Calculations on tetragonal La1 Ni1 Y2 in P4/mmm with DFT-r2SCAN yield a permittivity at 633 nm (ε1) of -7.5 and a permittivity at 633 nm (ε2) of 16.